3C-SiC, Y_Si defect, 1 × 10^20 defects per cm^3, each with charge +1 and 2 unpaired electrons, no phonon scattering by free carriers by HSE06 (partly with r2SCAN force constants) + T-matrix and Boltzmann transport (remark: the same calculation in r2SCAN missed its lab check on dopants that give free carriers; the defect's scattering is probably a little low; leaves out scattering by the defect's spin or reorientation; from a small supercell, whose images affect the defect strongly) => mean phonon relaxation rate due to defect scattering at 2 THz 3.6 ns⁻¹, mean phonon relaxation rate due to defect scattering at 3 THz 270 ns⁻¹, mean phonon relaxation rate due to defect scattering at 4 THz 520 ns⁻¹, mean phonon relaxation rate due to defect scattering at 6 THz 75 ns⁻¹, mean phonon relaxation rate due to defect scattering at 8 THz 110 ns⁻¹, mean phonon relaxation rate due to defect scattering at 12 THz 110 ns⁻¹
monoclinic HfO₂ (P2₁/c, monoclinic), Sc_Hf-C_O complex, lowest-energy configuration for each charge state by r2SCAN (remark: the spin is unsure; the supercell may bias an open shell's anisotropy; not checked against measurements) => change in formation energy per unit tensile biaxial strain in the (001) plane for charge state +1 with the Fermi level at the valence band maximum 19 meV/%, strain derivative of the defect formation energy under uniaxial tension along [100], charge state +1, Fermi level at the VBM -22 meV/%
Si_Hf near the o-Hf₀.₅Zr₀.₅O₂(100)/a-SiO₂ interface, 0.1 Å deep in the a-SiO₂ layer measured from interface 1, bonded to 6 O by r2SCAN (remark: one site in one model; includes a wider rearrangement of the stack; not converged with the cell's size; the same calculation in HSE06 missed its lab check) => trap level Et(0/-2) referenced to EV of orthorhombic Hf₀.₅Zr₀.₅O₂ 4.24 eV
bare AlN(10-10), ordered monolayer of the phosphonic acid C11H23O3P (R-PO(OH)2 → RPO3H* + H*, R = undec-10-enyl, H* on a surface anion), 3.24 molecules per nm², 1 per cell by rev-vdW-DF2 (remark: this kind of calculation missed its lab check; such tilts were far too large; protons moved, so the layer isn't quite the equation's product) => tilt angle of the tails relative to the surface normal 53 °
gas-phase ion-pair formation e⁻ + Mg(EtCp)(NH2) → Mg(NH2)⁺ + EtCp⁻ + e⁻ by CCSD(T)//ωB97X-D3(BJ) (remark: not checked against measurements) => reaction threshold energy from thermochemistry at 0 K 8.93 eV
C (Fd-3m, cubic), Co_C defect, net spin moment: 1 μB for charge 0, 2 μB for charge -1 by DD-r2SCAN (remark: such values missed their lab check) => Eem^vert (e⁻ capture, initial q = 0) 1.97 eV, vertical photoionization energy for electron emission from charge state -1 2.44 eV, vertical emission energy for radiative hole capture at charge state -1 3.15 eV, vertical optical transition energy for hole ionization at q = 0 3.62 eV
aqueous one-electron couple [WO₂F₂(OH)(H₂O)]⁻ + e⁻ ⇌ [WOF₂(OH)₃]²⁻ by PBE0-D3(BJ)/SMD//B3LYP-D4 with 12 explicit outer waters (remark: the method's mean absolute error on like measurements is 0.19 V) => E⁰ vs. standard hydrogen electrode -0.79 V
clean NiSi(010) (Pnma setting, b the shortest axis), surface Si atom (bonded to 4 Ni and Si, and to Hf of the adsorbate; 0.2 Å above the adsorbate-free surface's top heavy atom) beside intact adsorbed Hf(NMe2)4, areal coverage of 0.44 per square nanometer by r2SCAN ΔSCF on r2SCAN+rVV10 geometries (remark: its lab check passed, but had no case like this; the thin slab distorts; the surface is metastable, as it has a lower form; partly dissociated, with a bond stretched by over 18%) => BE(Si 2p3/2) relative to the Fermi edge with single-line experimental calibration 98.62 eV, binding energy offset of the silicon 2p3/2 photoemission peak from the substrate's own peak -0.94 eV, Si 2p3/2 core-level shift excluding final-state screening, relative to the same line of the substrate -0.81 eV, final-state component of the Si 2p3/2 CLS (referenced to the substrate line) -0.13 eV
beta-Ga2O3 (C2/m), In on Ga's site next to Zr on Ga's site, charge +1, on the Ga site with 6 O at 1.94 to 2.07 Å, atom: Zr with 6 O at 2.02 to 2.19 Å, part of the defect by PBEsol ΔSCF on r2SCAN geometries (remark: such values missed their lab check, which had only other elements) => Zr 3d core-level shift with respect to Zr_Ga in the +1 charge state 0.00 eV
AlH(CH₃)* on Al/Rh-terminated RhAl(110) precovered with 5.9 Cl*/nm², surface cell area 1.01 nm² by optB88-vdW//rev-vdW-DF2 (remark: the same calculation in rev-vdW-DF2 missed its lab check on clean surfaces; a bond is so stretched that an adsorbate may be little more than its pieces) => change in E_ads with respect to the pristine surface (positive = less strongly bound) -0.07 eV
amorphous HfOF₂ (a-HfOF₂), reaction Hf(acac)2* + 2 F* → Hf vacancy + HfF2(acac)2(g) at a top Hf atom (originally bonded to 6 F), 1.39 nm² surface cell by r2SCAN+rVV10 (remark: not checked against measurements; a state may be metastable; one site of one small amorphous model) => energy to desorb the etch product 3.35 eV
a Ga dangling bond (backed by three N) near the interface of SiO2 on GaN(1-100), 0.7 Å into the GaN from interface 2, total charge 0, reaction: Ga• + H2O → Ga-OH + H by r2SCAN (remark: one path at one site in one model; a doubtful saddle; no saddle lies above both ends; not checked against measurements) => relative energy of the transition state (zero: separated neutral dangling bond and H₂O gas molecule) 1.25 eV
α-cristobalite SiO2(101) with 4.9 single silanols per nm², C atom (in C6H17HfN2O2; bonded to 3 H and N; one of 2 alike) of the adsorbed product of the step O-Hf(NEtMe)3* + H2O2 → O-Hf(NEtMe)2(OOH)* + HNEtMe (earlier: Hf(NEtMe)4 binds at O-H and loses NEtMe as HNEtMe), coverage 0.61 per nm² by HSE06 ΔSCF on r2SCAN+rVV10 geometries (remark: not checked against measurements; the product may have lower forms) => core-level shift of C 1s, referenced to C bonded to 3 H and N in isolated Hf(NEtMe)4, mean of 4 such atoms -0.17 eV
pristine W(110), C atom (in C8H21N2Si; bonded to 3 H and C; one of 3 alike) of reacted SiH2(NEt2)2 (split into C8H21N2Si (on W) and H (on W)), areal coverage of 0.67 per square nanometer by r2SCAN ΔSCF on r2SCAN+rVV10 geometries (remark: not checked against measurements; other products may be lower; the hole is probably overscreened in this small cell; a charge-transfer final state, so the main line may lie higher) => core-level C 1s binding-energy shift (relative to C bonded to 3 H and C in gaseous SiH2(NEt2)2, after adding the adsorbate-free surface's work function) 0.31 eV, final-state (screening) part of the C 1s shift (relative to C bonded to 3 H and C in gaseous SiH2(NEt2)2, after adding the adsorbate-free surface's work function) -1.08 eV
(01-12) surface of GaF₃ with one extra GaF₃ unit, reaction Ga(NH3)* + NH3(g) → Ga(NH3)2* at the added Ga atom (originally bonded to 6 F), 2.01 nm² surface cell by ωB97M-V//r2SCAN+rVV10 (remark: not checked against measurements; a state may be metastable) => ΔE_rxn for the ligand-uptake step -1.70 eV
amorphous In-Zn oxide (In:Zn = 1:1), O atom (bonded to 4 Zn; 3.04 Å from the defect) at an O vacancy holding one H (charge -1; as H on metal; the missing O was bonded to 1 In and 2 Zn; nearest metals Zn at 1.7 Å, Zn at 1.9 Å, In at 2.1 Å, Zn at 3.3 Å and Zn at 3.5 Å) by LAK on r2SCAN geometries (remark: such values missed their lab check; a learned potential made the glass; it may ionize in a larger cell; metals trap two of the electrons, and in HSE06 such forms are almost never as stable as charge +1; the sign means little, as η is near 1) => ¹⁷O quadrupole coupling C_Q (eQV_zz/h) 1.90 MHz